DFT results

Rb4MgP2 (rubidium magnesium phosphide) [R-3m] by r²SCAN-L -> formation energy per atom -0.42 eV per atom
MgZn4Te4S [I-4] by DFT-r2SCAN -> formation energy per atom -0.71 eV per atom
intermetallic Zr2Zn [I4/mmm] by TPSS -> formation energy per atom -0.18 eV per atom
In3AlP3As [Pmm2] by r²SCAN+D3(BJ)-ATM -> formation energy per atom -0.43 eV per atom